DFT results

| compound | symmetry | case | method | remark | result |
|---|---|---|---|---|---|
| hexagonal TaN(01$\bar{1}$2) surface | P$\bar{6}$m2 | WC-type structure, 16.3 Å slab, cut between atomic planes 0.42 Å apart, with N outermost on one side and Ta on the other, reconstructed in a cell of 2.94 × 11.69 Å, on the side cut with Ta outermost, for the Ta atom 1.11 Å below the outermost atom | r2SCAN | r2SCAN probably overstates the clean faces' magnetism | partial charge from Bader analysis 1.13 e; shortest Ta-N interatomic distance 2.202 Å; magnetic moment on the atom 0.01 μ_B |
| tetragonal ZrAl$_3$(101) surface | I4/mmm | D023 structure, 15.6 Å slab, with a stepped cut in a cell of 8.00 × 9.06 Å at 77°, on one of the slab's two faces, for the Al atom 0.43 Å below the outermost atom | r2SCAN | - | Bader charge (lower of 2 distinct values) -0.25 e; Bader atomic charge (maximum of 2 unique values) -0.24 e; d$_{min}$(Al-Al), lower of 2 distinct values 2.59 Å; d$_{min}$(Al-Al), higher of 2 distinct values 2.593 Å |
| tetragonal VAl$_3$(101) surface | I4/mmm | D0₂₂, 17.0 Å slab, stepped surface, 4.89 × 7.21 Å surface cell at 74°, V atom 1.64 Å below the topmost atom | r2SCAN | r2SCAN probably overstates the clean faces' magnetism | partial charge from Bader analysis 0.13 e; shortest V-Al interatomic distance 2.606 Å; magnetic moment on the atom 1.12 μ_B |